DFT results

1. ordered In₀.₂₅Ga₀.₇₅Ni [R3̄m], uniaxial strain ε = +3% along [112̄0]: DFT (PBEsol) density of states N(E) averaged over approximately EF ± 0.2 eV 0.432 states/eV per atom, strain energy per atom 3.900 meV per atom, uniaxial stress σ (positive in tension) 3.435 GPa
2. D0a Ni₃Mo, +0.8% isotropic strain within the (001) plane: MS0 density of states N(E) averaged over approximately EF ± 0.2 eV 0.735 states/eV per atom
3. PbMn₄Sr₂Si₃ [Amm2], at the lattice parameters of Sr₂Mn₄Si₃Ge: DFT (PBEsol) density of states N(E) averaged over approximately EF ± 0.2 eV 0.528 states/eV per atom, spin polarization near the Fermi level 2.56 %, highest spin moment of any atom 1.930 μB
4. Al₂NiCo [Pmma]: DFT (r2SCAN) density of states N(E) averaged over approximately EF ± 0.2 eV 0.533 states/eV per atom
5. PdHfSb [P6̄2m]: BLYP density of states N(E) averaged over approximately EF ± 0.2 eV 0.770 states/eV per atom
6. CuAuSr₂P₂ [P6̄m2], at the lattice parameters of Sr₂NiCuP₂: DFT (r2SCAN) density of states N(E) averaged over approximately EF ± 0.2 eV 0.253 states/eV per atom
7. SbPSe [P4/nmm]: HSE06+D3(BJ) (remark: doubtful) density of states N(E) averaged over approximately EF ± 0.2 eV 0.359 states/eV per atom
8. RhCoMnHf [F4̄3m], uniaxial strain ε = +1% along [001]: DFT (r2SCAN) density of states N(E) averaged over approximately EF ± 0.2 eV 0.313 states/eV per atom, Fermi velocity averaged over the Fermi surface 4.774 10⁵ m/s, spin polarization near the Fermi level 67.08 %, highest spin moment of any atom 3.851 μB, strain energy per atom 0.456 meV per atom, uniaxial stress σ (positive in tension) 1.055 GPa
9. RhIrGe₄ [P4/mmm]: DFT (PBEsol) density of states N(E) averaged over approximately EF ± 0.2 eV 0.418 states/eV per atom
10. AlPt₆Y₂ [C2/m]: SG4 density of states N(E) averaged over approximately EF ± 0.2 eV 0.447 states/eV per atom
11. Mg2Sc2Li [I4/mmm]: LAK (remark: doubtful: the average over energy may be far from the value at the Fermi level itself, and can even change the other way) density of states N(E) averaged over approximately EF ± 0.2 eV 0.783 states/eV per atom
12. Mo₄Ta₂C₃ [C2/m], -2.4% isotropic strain within the (001) plane: DFT (LDA) density of states N(E) averaged over approximately EF ± 0.2 eV 0.416 states/eV per atom